{"compound": "Bi4S3Se3", "space_group": "Pm", "method": "rVV10", "hole effective mass (harmonic mean over directions) [m_0]": 0.760}
{"compound": "C1 N1 Zr3", "space_group": "R3c", "method": "DFT-PBE", "average DOS within approximately ±0.4 eV of the Fermi level [states/eV per atom]": 0.606}